Within DFT (r2SCAN), chlorine solute at the Σ3[11̄0](112) symmetrical tilt grain boundary in body-centered cubic tungsten (most stable interstitial segregation site, A = 0.74 nm² per solute atom) (remark: this method missed its lab check) is found to have an energy change on moving the solute from a substitutional site in bulk W to the segregation site of 1.05 eV.